Compound; Case; Theory; Remark; Coverage-averaged reaction energy, 0 → this coverage [eV]
initially bare W(110), after adsorbing 3.5 O per nm²; reaction H2O(g) → O(surface) + H2(g), 0.85 nm² cell; RPBE//r2SCAN+rVV10; r2SCAN+rVV10 missed its lab check; -1.52
initially bare CoSi2(111), ending in a Si-Co-Si trilayer, after adsorbing 3.6 H per nm²; reaction H(g) → H(surface), 1.10 nm² cell; rev-vdW-DF2//r2SCAN+rVV10; not checked against measurements; -2.92